formula & space group & case & theory & remark & result \\
\hline
the gas-phase reaction Al(OMe)3 → Al(OMe)2 + OMe & - & - & CCSD(T)//PBE0-D3(BJ) & not checked against measurements & BDE_298 481.7 kJ/mol \\
gaseous AsMe2(NHMe) & - & name: dimethyl(methylamino)arsine & ωB97M-V without VV10//ωB97X-D3(BJ) & not checked against measurements & static isotropic electronic polarizability α_iso 12.0 Å^3 \\
In-Ga-O in the amorphous phase (In:Ga at. ratio 3:1) & - & O atom (bonded to 2 In and 1 Ga; 2.78 Å from the defect) at interstitial H (charge -1; as a hydroxyl; nearest metals In at 2.6 Å, In at 2.6 Å, In at 3.2 Å, Ga at 3.2 Å and In at 3.3 Å) & HSE06 on r2SCAN geometries & such values missed their lab check; a learned potential made the glass; it may ionize in a larger cell; metals trap two of the electrons, and in HSE06 such forms are almost never as stable as charge +1 & ¹⁷O quadrupole coupling constant (C_Q) 6.07 MHz \\
Al3Sc & Pm-3m & Ti on Sc's site & r2SCAN meta-GGA & not checked against measurements & formation energy relative to the most stable Ti site in the extreme Al-rich limit, where a native defect has zero formation energy 0.00 eV; formation energy relative to the most stable Ti site in the extreme Sc-rich limit, where a native defect has zero formation energy 0.65 eV; E_f − E_f,min for Ti sites at mid-range chemical potentials 0.00 eV \\
an isolated pair of neutral O and Cs atoms & - & lowest electronic state found, classical scattering by the repulsive part of the potential, by centre-of-mass energy & scalar-relativistic ωB97M-V & not checked against measurements & σm at 100 eV 3.17 Å²; σm at 300 eV 1.94 Å²; σm at 1000 eV 0.935 Å²; σm at 3000 eV 0.428 Å² \\
otherwise H-terminated Si(001)-(2×1) & - & reaction AsH2C(CH3)3(g) → AsHC(CH3)3* + H* (dissociative adsorption) at the two atoms of one dimer (bare Si and bare Si), slab model with a 2.36 nm² lateral cell & r2SCAN+rVV10 & - & zero-point energy correction to the activation energy from the adsorbed state -0.07 eV; ΔZPE of the transition state relative to the separated reactants -0.04 eV; ZPE(adsorbed state before reaction) − ZPE(separated reactants) 0.03 eV; ΔZPE of reaction (separated reactants → product) 0.02 eV \\
reaction cyclo[C(CH2CH3)CH2CH2CHCH]* → EtCpH* + H* on Rh(111) & - & EtCpH: 1-ethylcyclopentadiene & harmonic transition-state theory on r2SCAN+rVV10//rev-vdW-DF2 & the same calculation in rev-vdW-DF2 missed its lab check on barriers; the slab's lower magnetic state isn't used & log10 of the rate constant of the forward reaction in s⁻¹ at 200 °C 9.8; log10 of the rate constant of the forward reaction in s⁻¹ at 300 °C 10.3; log10 of the rate constant of the forward reaction in s⁻¹ at 400 °C 10.7; log10(k_rev/s⁻¹) at 300 °C, per site at unit coverages 5.7 \\
amorphous multicomponent oxide with In, Ga and Zn cations in a mole ratio of 1:3:2 & - & hydroxyl's H at interstitial H (charge +1) & r2SCAN meta-GGA & such values missed their lab check, which had only other elements; a learned potential made the glass & site-averaged ²H NMR quadrupolar coupling magnitude C_Q (3 sites whose oxygen is bonded to 1 indium and 2 zinc neighbours) 0.255 MHz \\
unimolecular gas-phase decomposition of YCl2(NCO) to YCl2 + NCO & - & - & B2GP-PLYP-D3(BJ)//ωB97X-D3(BJ) & not checked against measurements & dissociation energy at 0 K 5.38 eV \\
Ca5Hg3 & I4/mcm, no. 140 & DFT-r2SCAN optimised crystal structure & LAK + Boltzmann transport with a constant mean free path & the same calculation in r2SCAN missed its lab check & Hall carrier concentration nH at 295 K (from the magnitude of the mean RH) 3.68 ×10²² cm⁻³; Hall-effect mobility at 295 K per nm of carrier mean free path 0.805 cm² V⁻¹ s⁻¹ \\
adsorbed C2 species on the N-terminated (10-11) facet of ε-phase TaN & - & - & rev-vdW-DF2 & - & q_Bader(ads) -1.47 e; ΔΦ upon adsorption (1 adsorbate per 1.12 nm²) 0.34 eV; upper end of the adsorbate's harmonic vibrational spectrum 1515 1/cm \\
perovskite modification of RbTaO3 & - & stress-free, space group Amm2, pseudocubic axes a ≤ b ≤ c & PBEsol on r2SCAN+rVV10 geometries & not checked against measurements; one mode may be slightly unstable & site-averaged aa component of the Rb Born effective charge tensor 1.22 e; mean Born effective charge Z*bb of Rb 1.23 e; average c-axis Born charge of rubidium 1.23 e; site-averaged aa component of the Ta Born effective charge tensor 8.70 e; mean Born effective charge Z*bb of Ta 8.32 e; average c-axis Born charge of tantalum 8.20 e \\
otherwise H-covered 4H-SiC(11-20) & - & band of the C-Si stretch of SiH3 bonded to C (mixed with the motion of the slab's own bonds; one mode per cell) at the reacting site after the step SiH4(g) → SiH3* + H* (at two bonded surface atoms (bare Si and bare C)), 1.1 nm² cell & r2SCAN+rVV10 & not checked against measurements; the product may have lower forms & IR intensity per cell with the field normal to the surface 11 km/mol \\
amorphous multicomponent oxide with In, Ga and Zn cations in a mole ratio of 5:1:6 & - & In atom (with a share of the trapped electrons; neighbours O at 2.09, 2.12, 2.19 and 2.25 Å; nearest metal Zn at 3.02 Å; 2.27 Å from the defect) at an O vacancy (charge 0; the missing O was bonded to 2 In and 2 Zn; nearest metals Zn at 2.1 Å, In at 2.3 Å, Zn at 2.3 Å, In at 2.5 Å and Zn at 2.9 Å) & r2SCAN meta-GGA & such values missed their lab check, which had only other elements; a learned potential made the glass; it may ionize in a larger cell & ¹¹⁵In quadrupolar coupling constant C_Q 214 MHz; EFG asymmetry parameter η 0.73 \\
amorphous SiO2 with 4.1 OH per nm² & - & reaction O-H* + Mo(NMe2)4 → O-Mo(NMe2)3* + HNMe2 (Mo(NMe2)4 = tetrakis(dimethylamido)molybdenum), 1.45 nm² cell, gas at 10 Pa & transition-state theory on optB88-vdW//r2SCAN+rVV10 & r2SCAN+rVV10 missed its lab check on sticking probabilities; a structure isn't fully relaxed; an upper limit; no saddle was found; one patch of a glass that a learned potential made; the slab has a lower form & log10 of the net rate per site in s⁻¹ at 150 °C, ignoring competing reactions 4.2; log10 of the net rate per site in s⁻¹ at 250 °C, ignoring competing reactions 4.1; log10 of the net rate per site in s⁻¹ at 350 °C, ignoring competing reactions 4.1; log10 of the net rate per site in s⁻¹ at 450 °C, ignoring competing reactions 4.1 \\
B20 CoSi & P213 & Sb on Si's site & r2SCAN meta-GGA & a doubtful electronic state; not checked against measurements & defect relaxation volume 9.7 Å^3; formation energy sensitivity to equibiaxial tensile strain in the (001) plane, ∂E_form/∂ε -184 meV/%; strain derivative of the defect formation energy under uniaxial tension along [100] -67 meV/% \\
Ru(0001) surface with a monolayer of hydrogen adsorbed at fcc hollow sites & - & surface Ru atom (bonded to 2 H and 9 Ru, and to Cl of the adsorbate; level with the adsorbate-free surface's top heavy atom; one of 3 alike) beside reacted Cl2 (split into 2 × Cl (on Ru)), areal coverage of 0.99 per square nanometer & RPBE ΔSCF on r2SCAN+rVV10 geometries & other products may be lower & Ru 3d5/2 binding energy (referenced to the Fermi level, calibrated to one measured line) 279.88 eV; ΔBE(Ru 3d5/2) vs. the substrate peak -0.11 eV \\
amorphous Al2O3 bearing 7.2 OH groups per square nanometer & - & surface Al atom (bonded to 5 O, and to O of the adsorbate; 2.0 Å below the adsorbate-free surface's top heavy atom) beside intact adsorbed BuOH, areal coverage of 0.90 per square nanometer & HSE06 ΔSCF on r2SCAN+rVV10 geometries & one small patch, and a learned potential made the glass; the surface is metastable, as it has a lower form & ΔBE(Al 2p3/2) vs. the substrate peak 0.78 eV \\
wurtzite AlN doped with 33.3% La on the cation sites & - & (0001) monodomain film, in-plane biaxial strain +1%, a single quasi-random Al32La16N48 configuration & r2SCAN+rVV10 & this method missed its lab check & effective piezoelectric coefficient d33,f of a clamped film along the film normal 5.38 pm/V \\
gas-phase dissociative electron attachment e⁻ + TiCpMe → TiMe⁻ + Cp & - & - & CCSD(T)//ωB97X-D3(BJ) & not checked against measurements & thermochemical threshold at 0 K 3.76 eV \\
chlorine-on-oxygen substitutional defect in amorphous indium-gallium-zinc oxide (In:Ga:Zn molar ratio of 1:4:1) & - & relative to half a molecule each of Cl2 and O2, electron chemical potential at the CBM, O site originally bonded to Ga at 1.90, 1.90 and 1.92 Å & HISS & a learned potential made the glass; not checked against measurements; one site in one model; may include the glass's own relaxation; includes a lasting rearrangement of the glass & ΔEf (charge +1) 3.20 eV; ΔEf (charge -1) 3.28 eV \\
wurtzite AlN doped with 16.7% In on the cation sites & - & uniform switching path through layered-hexagonal, (0001) film, ε_biax = +1%, one quasirandom Al40In8N48 cell & r2SCAN meta-GGA & not checked against measurements & ferroelectric switching barrier 439.4 meV per formula unit; total energy change on polarization reversal with the dopant configuration frozen 0.2 meV per formula unit; switched charge density along c divided by two (Ps) 125.6 μC/cm² \\
GaN(10-10), with one F on each top Ga and one H on each top N & - & etch step *GaF + *N + HF(g) + H2O(g) → *GaF-F + *N-H + H2O(g) (HF splitting its H-F bond over GaF and N, with H2O as the proton's relay), periodic surface cell, 0.99 nm² in area & rev-vdW-DF2//r2SCAN+rVV10 & not checked against measurements; includes a rearrangement after desorption & ΔE_des of the gaseous product -0.76 eV \\
the gas-phase dissociative ionization e⁻ + W(CO)5(OH2) → W(CO)4(OH2)⁺ + CO + 2 e⁻ & - & - & ωB97M-V//ωB97X-D3(BJ) & not checked against measurements; far from the other functionals & thermochemical threshold at 0 K 8.70 eV \\